{"compound": "the gas-phase reaction [InH2(OH)]2 → 2 InH2(OH)", "method": "a collision-limit estimate on ωB97M(2)//PBE0-D3(BJ)", "remark": "not checked against measurements", "log10 of an upper bound on the high-pressure rate constant in s⁻¹ (200 °C)": -3.6, "log10 of an upper bound on the high-pressure rate constant in s⁻¹ (300 °C)": 0.2, "log10 of an upper bound on the high-pressure rate constant in s⁻¹ (400 °C)": 2.9}
{"compound": "gas-phase reaction MgFCl → MgCl + F", "method": "a collision-limit estimate on ωB97M(2)//PBE0-D3(BJ)", "remark": "not checked against measurements", "log10 of an upper bound on the high-pressure rate constant in s⁻¹ (200 °C)": -45.3, "log10 of an upper bound on the high-pressure rate constant in s⁻¹ (300 °C)": -34.5, "log10 of an upper bound on the high-pressure rate constant in s⁻¹ (400 °C)": -26.9}
{"compound": "the gas-phase reaction [Ge(OiPr)2]2 → 2 Ge(OiPr)2", "method": "a collision-limit estimate on r²SCAN-D4//PBE0-D3(BJ)", "remark": "not checked against measurements; at the collision or kT/h limit", "log10 of an upper bound on the high-pressure rate constant in s⁻¹ (400 °C)": 13.1}
{"compound": "gas-phase reaction Mg(OEt)2 → Mg(OEt) + OEt", "method": "a collision-limit estimate on PBE0-D3(BJ)", "remark": "not checked against measurements", "log10 of an upper bound on the high-pressure rate constant in s⁻¹ (200 °C)": -21.0, "log10 of an upper bound on the high-pressure rate constant in s⁻¹ (300 °C)": -13.9, "log10 of an upper bound on the high-pressure rate constant in s⁻¹ (400 °C)": -9.0}
{"compound": "the gas-phase reaction AlH2(NH2) → AlH(NH2) + H", "method": "a collision-limit estimate on CCSD(T)//PBE0-D3(BJ)", "remark": "not checked against measurements", "log10 of an upper bound on the high-pressure rate constant in s⁻¹ (200 °C)": -22.8, "log10 of an upper bound on the high-pressure rate constant in s⁻¹ (300 °C)": -15.9, "log10 of an upper bound on the high-pressure rate constant in s⁻¹ (400 °C)": -11.0}
{"compound": "gas-phase reaction Ta(NtBu)H3 → Ta(NtBu)H2 + H", "method": "a collision-limit estimate on r²SCAN-D4//PBE0-D3(BJ)", "remark": "not checked against measurements", "log10 of an upper bound on the high-pressure rate constant in s⁻¹ (200 °C)": -18.9, "log10 of an upper bound on the high-pressure rate constant in s⁻¹ (300 °C)": -12.6, "log10 of an upper bound on the high-pressure rate constant in s⁻¹ (400 °C)": -8.1}
{"compound": "gas-phase reaction TaF4(OiPr) → TaF4 + OiPr", "method": "a collision-limit estimate on r²SCAN-D4//PBE0-D3(BJ)", "remark": "not checked against measurements", "log10 of an upper bound on the high-pressure rate constant in s⁻¹ (200 °C)": -29.8, "log10 of an upper bound on the high-pressure rate constant in s⁻¹ (300 °C)": -21.3, "log10 of an upper bound on the high-pressure rate constant in s⁻¹ (400 °C)": -15.3}
{"compound": "gas-phase reaction PdCp(allyl) → PdCp + allyl", "method": "a collision-limit estimate on r²SCAN-D4//PBE0-D3(BJ)", "remark": "not checked against measurements; a structure keeps a stray imaginary mode", "log10 of an upper bound on the high-pressure rate constant in s⁻¹ (200 °C)": -13.9, "log10 of an upper bound on the high-pressure rate constant in s⁻¹ (300 °C)": -8.0, "log10 of an upper bound on the high-pressure rate constant in s⁻¹ (400 °C)": -3.8}
{"compound": "gas-phase reaction ZnCl(OEt) → Zn(OEt) + Cl", "method": "a collision-limit estimate on ωB97M(2)//PBE0-D3(BJ)", "remark": "not checked against measurements", "log10 of an upper bound on the high-pressure rate constant in s⁻¹ (200 °C)": -31.4, "log10 of an upper bound on the high-pressure rate constant in s⁻¹ (300 °C)": -23.0, "log10 of an upper bound on the high-pressure rate constant in s⁻¹ (400 °C)": -17.1}
{"compound": "the gas-phase reaction [Pb(NEtMe)2]2 → 2 Pb(NEtMe)2", "method": "a collision-limit estimate on r²SCAN-D4//PBE0-D3(BJ)", "remark": "not checked against measurements", "log10 of an upper bound on the high-pressure rate constant in s⁻¹ (200 °C)": 5.9, "log10 of an upper bound on the high-pressure rate constant in s⁻¹ (300 °C)": 8.4, "log10 of an upper bound on the high-pressure rate constant in s⁻¹ (400 °C)": 10.1}
{"compound": "the gas-phase reaction Hf(iPr)(NMe2)3 → Hf(NMe2)3 + iPr", "method": "a collision-limit estimate on CCSD(T)//PBE0-D3(BJ)", "remark": "not checked against measurements", "log10 of an upper bound on the high-pressure rate constant in s⁻¹ (200 °C)": -12.6, "log10 of an upper bound on the high-pressure rate constant in s⁻¹ (300 °C)": -7.0, "log10 of an upper bound on the high-pressure rate constant in s⁻¹ (400 °C)": -3.0}
{"compound": "gas-phase reaction GeH3(NEt2) → GeH3 + NEt2", "method": "a collision-limit estimate on ωB97M-V//PBE0-D3(BJ)", "remark": "not checked against measurements", "log10 of an upper bound on the high-pressure rate constant in s⁻¹ (200 °C)": -12.8, "log10 of an upper bound on the high-pressure rate constant in s⁻¹ (300 °C)": -7.3, "log10 of an upper bound on the high-pressure rate constant in s⁻¹ (400 °C)": -3.5}
{"compound": "gas-phase reaction SnCl3(NC4H8) → SnCl3 + NC4H8", "system": "NC4H8: pyrrolidino", "method": "a collision-limit estimate on CCSD(T)//PBE0-D3(BJ)", "remark": "not checked against measurements", "log10 of an upper bound on the high-pressure rate constant in s⁻¹ (200 °C)": -8.4, "log10 of an upper bound on the high-pressure rate constant in s⁻¹ (300 °C)": -3.4, "log10 of an upper bound on the high-pressure rate constant in s⁻¹ (400 °C)": 0.0}
{"compound": "gas-phase reaction HfFCl3 → HfFCl2 + Cl", "method": "a collision-limit estimate on CCSD(T)//PBE0-D3(BJ)", "remark": "not checked against measurements", "log10 of an upper bound on the high-pressure rate constant in s⁻¹ (200 °C)": -38.4, "log10 of an upper bound on the high-pressure rate constant in s⁻¹ (300 °C)": -28.7, "log10 of an upper bound on the high-pressure rate constant in s⁻¹ (400 °C)": -21.9}
{"compound": "gas-phase reaction BH3 → BH2 + H", "method": "a collision-limit estimate on PBE0-D3(BJ)", "remark": "not checked against measurements", "log10 of an upper bound on the high-pressure rate constant in s⁻¹ (200 °C)": -29.8, "log10 of an upper bound on the high-pressure rate constant in s⁻¹ (300 °C)": -21.6, "log10 of an upper bound on the high-pressure rate constant in s⁻¹ (400 °C)": -15.9}
{"compound": "gas-phase reaction SiH3Me → SiH3 + Me", "method": "a collision-limit estimate on PBE0-D3(BJ)", "remark": "not checked against measurements", "log10 of an upper bound on the high-pressure rate constant in s⁻¹ (200 °C)": -21.4, "log10 of an upper bound on the high-pressure rate constant in s⁻¹ (300 °C)": -14.5, "log10 of an upper bound on the high-pressure rate constant in s⁻¹ (400 °C)": -9.6}
{"compound": "gas-phase reaction CoI(CO)4 → Co(CO)4 + I", "method": "a collision-limit estimate on ωB97M(2)//PBE0-D3(BJ)", "remark": "not checked against measurements; far from the other functionals", "log10 of an upper bound on the high-pressure rate constant in s⁻¹ (200 °C)": -4.2, "log10 of an upper bound on the high-pressure rate constant in s⁻¹ (300 °C)": -0.5, "log10 of an upper bound on the high-pressure rate constant in s⁻¹ (400 °C)": 2.1}
{"compound": "gas-phase reaction MoCl2(OH)3 → MoCl2(OH)2 + OH", "method": "a collision-limit estimate on ωB97M-V//PBE0-D3(BJ)", "remark": "not checked against measurements", "log10 of an upper bound on the high-pressure rate constant in s⁻¹ (200 °C)": -12.8, "log10 of an upper bound on the high-pressure rate constant in s⁻¹ (300 °C)": -7.3, "log10 of an upper bound on the high-pressure rate constant in s⁻¹ (400 °C)": -3.6}
{"compound": "gas-phase reaction [Cd(NMe2)2]2 → 2 Cd(NMe2)2", "method": "a collision-limit estimate on PBE0-D3(BJ)", "remark": "not checked against measurements", "log10 of an upper bound on the high-pressure rate constant in s⁻¹ (200 °C)": 5.4, "log10 of an upper bound on the high-pressure rate constant in s⁻¹ (300 °C)": 7.9, "log10 of an upper bound on the high-pressure rate constant in s⁻¹ (400 °C)": 9.6}
{"compound": "gas-phase reaction ZnMe(SiCl3) → ZnMe + SiCl3", "method": "a collision-limit estimate on r²SCAN-D4//PBE0-D3(BJ)", "remark": "not checked against measurements", "log10 of an upper bound on the high-pressure rate constant in s⁻¹ (200 °C)": -12.3, "log10 of an upper bound on the high-pressure rate constant in s⁻¹ (300 °C)": -6.9, "log10 of an upper bound on the high-pressure rate constant in s⁻¹ (400 °C)": -3.1}
{"compound": "gas-phase reaction GeFCl3 → GeFCl2 + Cl", "method": "a collision-limit estimate on r²SCAN-D4//PBE0-D3(BJ)", "remark": "not checked against measurements", "log10 of an upper bound on the high-pressure rate constant in s⁻¹ (200 °C)": -23.0, "log10 of an upper bound on the high-pressure rate constant in s⁻¹ (300 °C)": -15.9, "log10 of an upper bound on the high-pressure rate constant in s⁻¹ (400 °C)": -10.9}
{"compound": "gas-phase reaction NbCl4(OiPr) → NbCl4 + OiPr", "method": "a collision-limit estimate on CCSD(T)//PBE0-D3(BJ)", "remark": "not checked against measurements", "log10 of an upper bound on the high-pressure rate constant in s⁻¹ (200 °C)": -18.2, "log10 of an upper bound on the high-pressure rate constant in s⁻¹ (300 °C)": -11.5, "log10 of an upper bound on the high-pressure rate constant in s⁻¹ (400 °C)": -6.9}
{"compound": "gas-phase reaction TiCl3(iPr-amd) → TiCl3 + iPr-amd", "system": "iPr-amd: N,N'-diisopropylacetamidinato", "method": "a collision-limit estimate on CCSD(T)//PBE0-D3(BJ)", "remark": "not checked against measurements", "log10 of an upper bound on the high-pressure rate constant in s⁻¹ (200 °C)": -20.1, "log10 of an upper bound on the high-pressure rate constant in s⁻¹ (300 °C)": -13.0, "log10 of an upper bound on the high-pressure rate constant in s⁻¹ (400 °C)": -8.1}
{"compound": "the gas-phase reaction Ti(NMe2)3(OSiH3) → Ti(NMe2)3 + OSiH3", "method": "a collision-limit estimate on ωB97M(2)//PBE0-D3(BJ)", "remark": "not checked against measurements", "log10 of an upper bound on the high-pressure rate constant in s⁻¹ (200 °C)": -40.2, "log10 of an upper bound on the high-pressure rate constant in s⁻¹ (300 °C)": -29.9, "log10 of an upper bound on the high-pressure rate constant in s⁻¹ (400 °C)": -22.7}
{"compound": "gas-phase reaction MoCp2H2 → MoCpH2 + Cp", "method": "a collision-limit estimate on ωB97M(2)//PBE0-D3(BJ)", "remark": "not checked against measurements; far from the other functionals; a ground state's spin is unsure", "log10 of an upper bound on the high-pressure rate constant in s⁻¹ (200 °C)": -36.8, "log10 of an upper bound on the high-pressure rate constant in s⁻¹ (300 °C)": -26.3, "log10 of an upper bound on the high-pressure rate constant in s⁻¹ (400 °C)": -19.0}
{"compound": "gas-phase reaction SnCl4 → SnCl3 + Cl", "method": "a collision-limit estimate on ωB97M-V//PBE0-D3(BJ)", "remark": "not checked against measurements", "log10 of an upper bound on the high-pressure rate constant in s⁻¹ (200 °C)": -20.8, "log10 of an upper bound on the high-pressure rate constant in s⁻¹ (300 °C)": -14.1, "log10 of an upper bound on the high-pressure rate constant in s⁻¹ (400 °C)": -9.4}
{"compound": "the gas-phase reaction MoF5(OEt) → MoF5 + OEt", "method": "a collision-limit estimate on ωB97M-V//PBE0-D3(BJ)", "remark": "not checked against measurements; unsure, as CCSD(T) disagrees", "log10 of an upper bound on the high-pressure rate constant in s⁻¹ (200 °C)": -6.7, "log10 of an upper bound on the high-pressure rate constant in s⁻¹ (300 °C)": -2.0, "log10 of an upper bound on the high-pressure rate constant in s⁻¹ (400 °C)": 1.3}
{"compound": "the gas-phase reaction GaCl3(NMe3) → GaCl3 + NMe3", "method": "a collision-limit estimate on r²SCAN-D4//PBE0-D3(BJ)", "remark": "not checked against measurements", "log10 of an upper bound on the high-pressure rate constant in s⁻¹ (200 °C)": 1.4, "log10 of an upper bound on the high-pressure rate constant in s⁻¹ (300 °C)": 4.4, "log10 of an upper bound on the high-pressure rate constant in s⁻¹ (400 °C)": 6.5}
{"compound": "gas-phase reaction HfCp(NEtMe)3 → HfCp(NEtMe)2 + NEtMe", "method": "a collision-limit estimate on ωB97M(2)//PBE0-D3(BJ)", "remark": "not checked against measurements", "log10 of an upper bound on the high-pressure rate constant in s⁻¹ (200 °C)": -21.6, "log10 of an upper bound on the high-pressure rate constant in s⁻¹ (300 °C)": -14.3, "log10 of an upper bound on the high-pressure rate constant in s⁻¹ (400 °C)": -9.1}
{"compound": "gas-phase reaction Pb(NH2)4 → Pb(NH2)3 + NH2", "method": "a collision-limit estimate on r²SCAN-D4//PBE0-D3(BJ)", "remark": "not checked against measurements", "log10 of an upper bound on the high-pressure rate constant in s⁻¹ (200 °C)": 0.3, "log10 of an upper bound on the high-pressure rate constant in s⁻¹ (300 °C)": 3.4, "log10 of an upper bound on the high-pressure rate constant in s⁻¹ (400 °C)": 5.6}
{"compound": "the gas-phase reaction Hf(GeH3)Cl3 → HfCl3 + GeH3", "method": "a collision-limit estimate on PBE0-D3(BJ)", "remark": "not checked against measurements", "log10 of an upper bound on the high-pressure rate constant in s⁻¹ (200 °C)": -9.5, "log10 of an upper bound on the high-pressure rate constant in s⁻¹ (300 °C)": -4.7, "log10 of an upper bound on the high-pressure rate constant in s⁻¹ (400 °C)": -1.3}
{"compound": "gas-phase reaction [ZnHEt]2 → 2 ZnHEt", "method": "a collision-limit estimate on CCSD(T)//PBE0-D3(BJ)", "remark": "not checked against measurements", "log10 of an upper bound on the high-pressure rate constant in s⁻¹ (200 °C)": 12.7}